Task: estimate the r²SCAN+U result for Sr2YMnO5 in Cmcm.
Answer: energy of formation -2.93 eV per atom